Simulation summary

When intergranular aluminum vacancy transport in CsCl-type NiAl along the Σ3 (111)[1-10] symmetrical tilt boundary is calculated with PBEsol (remark: not checked against measurements), the barrier height for diffusive migration along [1-10] is 1.76 eV, the barrier height for diffusive migration along [11-2] is 1.76 eV, the lowest activation energy for migration along the boundary minus that in the bulk is -0.15 eV and the migration barrier in the easiest direction minus the bulk's, plus the segregation energy is -0.33 eV.
When an Al monovacancy (V_Al) in Al₄Ca (I4/mmm, #139) is calculated with PBEsol (remark: the same calculation in r2SCAN missed its lab check on diffusion in compounds), the migration barrier perpendicular to the c axis is 0.09 eV, the activation energy for diffusion in the basal plane (formation + migration), stoichiometric crystal at 300 °C is 0.59 eV, the migration barrier along c is 0.14 eV and the E_a of diffusion along [001], formation energy included, stoichiometric material at 300 °C is 0.64 eV.
When Ru diffusing by the vacancy mechanism in Mo₂N (I4₁/amd, #141) (Mo-site substitutional–vacancy pair, vacancy also on the Mo site) is calculated with r2SCAN (remark: not checked against measurements; the host's order may not be its lowest; the perfect host can distort, which makes this less sure; a lower path may be missing; activation energies built on it missed their lab check), the migration energy in the (001) plane is 2.83 eV, the upper bound on the migration barrier for three-dimensional diffusion is 2.92 eV and the maximum saddle-point energy of the dopant-moving jumps, with the lowest dopant–vacancy pair as zero is 2.52 eV.
We ran PBEsol on r²SCAN geometries on interstitial Ru (Ruᵢ) diffusion in MoC (P-6m2, #187) (remark: not checked against measurements) and found that its migration energy in the (001) plane is 1.27 eV, its upper bound on the migration barrier for three-dimensional diffusion is 3.25 eV and its formation energy of the highest transition state for Ru migration, referenced to bulk Ru is 10.23 eV.